DFT results

## monoclinic BiMnSe3 in C2/m, constrained to the BiMnS3 lattice
r2SCAN+rVV10 results
maximum local spin moment: 3.044 Bohr magnetons

## orthorhombic FeNbO4 (ferric niobate) in Cmmm
PBE+rVV10L results
maximum local spin moment: 3.864 Bohr magnetons

## monoclinic LiFeSnO4 in C2, constrained to the LiFeTiO4 lattice
PBE results
maximum local spin moment: 3.652 Bohr magnetons

## rhombohedral ordered MnS0.5Se0.5 in R-3m, +3% (0001) biaxial strain
r2SCAN results
maximum local spin moment: 4.378 Bohr magnetons
energy difference ΔE with respect to the unstrained lattice: 14.26 meV atom⁻¹
⟨σ∥⟩ (tension positive): 4.118 GPa